DFT results

crystal  symmetry  case  functional  result
K3LiPu2O6  C2/m  -  r²SCAN  volume 15.9 Å³ per atom
Hf3Pt5  P4/mmm  -  r²SCAN  elastic constant (C11) 264 GPa; elastic constant (C12) 195 GPa; elastic constant (C13) 142 GPa; elastic constant (C33) 349 GPa; elastic constant (C44) 66.8 GPa; elastic constant (C66) 123 GPa
CsTl2NbBr8  P2/m  -  r²SCAN+rVV10  volume 35.2 Å³ per atom
Y2IrAs  Amm2  -  r²SCAN  electrons per atom (filled shells, As 4p) 3.9; band centre from the Fermi level (filled shells, As 4p) -3.05 eV
CaLa2Ru6P6  Immm  -  r²SCAN  shear modulus 66.6 GPa; Young's modulus 166 GPa; Poisson ratio 0.24; density 7.05 g/cm³; hydrostatic bulk modulus 88.7 GPa; universal anisotropy index 2.0
Ca2Ir2Zn3Ga  Cm  -  r²SCAN  mean Bader charge (Ca) 1.39 e; mean Bader charge (Ir) -1.49 e; mean Bader charge (Zn) 0.03 e; mean Bader charge (Ga) 0.10 e
Sc2RhAl  P4/mmm  -  r²SCAN  electrons per atom (filled shells, Sc 3d) 1.8; band centre from the Fermi level (filled shells, Sc 3d) -2.23 eV; electrons per atom (filled shells, Rh 4d) 8.4; band centre from the Fermi level (filled shells, Rh 4d) -2.90 eV; electrons per atom (filled shells, Al 3p) 2.5; band centre from the Fermi level (filled shells, Al 3p) -2.52 eV
K3UPu2S6  C2/m  -  r²SCAN+rVV10  volume 26.8 Å³ per atom
rubidium hydroxide  P21/m  -  r²SCAN  nearest neighbours (O–H) 0.96 Å; nearest neighbours (Rb–O) 2.79 Å
CoNi  Pmmn  -  r²SCAN  elastic constant (C44) 90.1 GPa; elastic constant (C55) 79.2 GPa; elastic constant (C66) 76.8 GPa
NaAgS5  P2/c  -  r²SCAN+rVV10  electrons per atom (filled shells, Ag 4d) 9.8; band centre from the valence band top (filled shells, Ag 4d) -3.27 eV; electrons per atom (filled shells, S 3p) 4.3; band centre from the valence band top (filled shells, S 3p) -3.69 eV
K4Sr2SiP4  Cc  -  r²SCAN+rVV10  energy above hull 0.0 meV/atom; cohesive energy 3.23 eV/atom; density 2.57 g/cm³
Li2MgIrO4  P2/m  -  HSE06  calculated band gap 1.10 eV
Ca4MgTe5  R-3m  -  r²SCAN+rVV10  distance to the next valence band 0.00 eV
Zr6NiSb2  P-62m  121Sb Mössbauer spectrum  r²SCAN  isomer shift against InSb (Sb) 2.12 mm/s; quadrupole coupling (Sb) -0.75 mm/s; field gradient Vzz (Sb) 1.70 ×10²¹ V/m²; field gradient's asymmetry (Sb) 0.00
CrRh2Pt  I-4m2  -  r²SCAN  states at Fermi level with spin-orbit coupling 1.24 per eV per atom; cohesive energy with spin-orbit coupling 4.98 eV/atom